First-principles data

MgTi3C (Pm-3m) | PBEsol | E_form -0.4 eV/atom
NiRu4Al5 (P3m1) | PET-OMat-S (machine-learned potential) | bulk modulus B 151 GPa
Ru3Al2Si (Cmmm) | r²SCAN+rVV10 | N(E) within ~0.2 eV of EF 0.560 states/eV per atom
Pd2Co8Ni (C2/m) | PBEsol | volume per atom 11 Å3/atom
ZnInGaSe2Te2 (C2) | HSE03 | theoretical minimum direct band gap 1.552 eV | hole effective mass mh* harmonically averaged over directions 0.248 m₀
PtAu (Pm-3m) | r²SCAN+SOC | N(E) within ~0.2 eV of EF 0.684 states/eV per atom
CdHfF6 (R-3) | MACE-MPA-0 (machine-learned potential) | bulk modulus B 14 GPa
Li2S (P6_3/mmc) | PBEsol+D3 | theoretical bandgap energy 2.8 eV
TaNb2WTe8 (P-6m2) | rev-vdW-DF2 | E_form -0.3 eV/atom
Cs2BaF4 (I4/mmm) | SevenNet-l3i5 (machine-learned potential) | frequency of the lowest Γ-point optical mode (negative values denote imaginary frequencies) -44.32 cm⁻¹
Cd5ZnSe4Te2 (P3m1) | PBEsol | volume per atom 29 Å3/atom
ScAlSi2 (P-3m1) | N12 | volume per atom 17 Å3/atom